1. HgTiO3 (R3c): r²SCAN+D4 computed band gap 1.86 eV